DFT results

revPBE0 predicts that CsPbO6I (#149) (at 5 GPa) has a calculated direct gap E_g,dir of 4.168 eV.
HSE06 hybrid DFT gives ordered Sn0.125Si0.875 (#38) (lattice fixed to that of GeSi7) a calculated direct gap E_g,dir of 0.769 eV.
HSE06 hybrid DFT predicts that hexagonal-diamond Ge (#194) (-1% strain applied along the [1-100] axis) has a calculated direct gap E_g,dir of 0.332 eV.
DFT (PBEsol) gives B4PAsSb2 (R3m) a calculated direct gap E_g,dir of 1.249 eV.